- α-cristobalite SiO2(101) with 4.9 Q³ silanols/nm², N atom (in C4H11N2, which has no bond to the surface; bonded to H and 2 C; donating an H bond to O; N-C 1.32 to 1.46 Å) of reacted N,N'-dimethylacetamidine (turned into C4H11N2 (with H from the slab, with no bond to the surface)), coverage 0.61 per nm²: HSE06 ΔSCF on r2SCAN+rVV10 geometries (remark: not checked against measurements; other products may be lower) core-level N 1s binding-energy shift (relative to N bonded to H and 2 C in gaseous HMe-amd) 0.72 eV
- β-silicon nitride (space group P6_3/m), iridium at an interstitial site, charge -1, atom: N with 3 Si at 1.73 to 1.82 Å and 1 Ir at 2.15 Å, 2.2 Å from the defect: r2SCAN ΔSCF (remark: such values missed their lab check) N 1s core-level shift relative to the same site in the perfect crystal -0.29 eV, ΔE_B(N 1s) relative to the perfect-crystal N site average -0.19 eV, initial-state contribution to the N 1s core-level shift relative to the same site in the perfect crystal 0.20 eV, final-state contribution to the N 1s core-level shift relative to the same site in the perfect crystal -0.49 eV